{"formula": "Ta2VO6", "sg": "P-31m", "case": "neutral oxygen vacancy defect (Va_O), 27-atom simulation cell", "xc": "PBEsol", "M_tot per cell [Bohr magnetons]": 9, "largest atomic spin magnetic moment [Bohr magnetons]": 2.351}
{"formula": "SrAu2Al2", "sg": "I4/mmm", "case": "(100) surface, 6.5 Å film", "xc": "HSE06", "remark": "doubtful: it includes the strain energy of another functional's geometry", "surface formation energy [J/m²]": 1.00}
{"formula": "CoTeI", "case": "isolated sheet", "xc": "HSE06", "IP [eV]": 5.33}
{"formula": "Sc6Sb5Te(010)", "sg": "C2/m", "case": "thickness t = 6.2 Å", "xc": "PET-MAD-S 1.6 (machine-learned potential)", "surface formation energy [J/m²]": 1.28}
{"formula": "FeTa2S6", "sg": "C2/m", "xc": "PBEsol+DMFT", "largest persistent d-electron local moment in the paramagnet [Bohr magnetons]": 2.108, "max. instantaneous d moment [Bohr magnetons]": 2.393}
{"formula": "V6NiP", "sg": "P3", "xc": "HSE06", "density of states N(E) averaged over approximately E_F ± 0.4 eV [states/eV per atom]": 0.721}
{"formula": "Ga4TeS3", "sg": "Cm", "case": "isolated sheet, 1-layer-thick film", "xc": "HSE06+D3", "cleaving energy [J/m²]": 0.19}
{"formula": "FePdSb4", "sg": "P21/c", "case": "(001) surface, 12.8 Å film", "xc": "r2SCAN", "surface formation energy [J/m²]": 0.48}
{"formula": "Mg2ScZn", "sg": "P4mm", "case": "neutral zinc-on-magnesium antisite (ZnMg) (12-fold site), 32-atom simulation cell", "xc": "LDA", "density of states N(E) averaged over approximately E_F ± 0.4 eV [states/eV per atom]": 0.703}
{"formula": "GdCuO3", "sg": "Pnma", "case": "(100) surface, 9.4 Å film", "xc": "r2SCAN", "IP [eV]": 5.79}
{"formula": "In7As5Sb2", "sg": "Cm", "case": "Ge substituting for As (site 1 of 5), 1 in 15", "xc": "r2SCAN", "length of lattice vector a [Å]": 7.630, "b lattice parameter [Å]": 4.405, "lattice parameter c [Å]": 25.43, "mean dopant-site bond length (CN = 4) [Å]": 2.629, "change in average atomic volume [%]": -0.034}
{"formula": "Pd3Au7", "sg": "C2/m", "case": "neutral palladium vacancy defect (VPd) (next to 10 Au and 2 Pd), 30-atom simulation cell", "xc": "r2SCAN", "density of states N(E) averaged over approximately E_F ± 0.4 eV [states/eV per atom]": 0.342}
{"formula": "Ca2Mg3Zn(10-10)", "sg": "P63/mmc", "case": "thickness t = 15.9 Å", "xc": "PBEsol", "surface formation energy [J/m²]": 0.75}
{"formula": "BaCa2Br6(11-20)", "sg": "P-31m", "case": "thickness t = 7.4 Å", "xc": "r2SCAN+D3(BJ)+SOC", "E_vac − E_CBM [eV]": 2.03}
{"formula": "orthorhombic KCN(001)", "sg": "Pmmn", "case": "thickness t = 5.3 Å", "xc": "N12-SX", "calculated minimum direct band gap [eV]": 6.686}
{"formula": "Ni2AlP(010)", "sg": "P21/c", "case": "thickness t = 5.4 Å", "xc": "PBEsol", "surface formation energy [J/m²]": 1.59}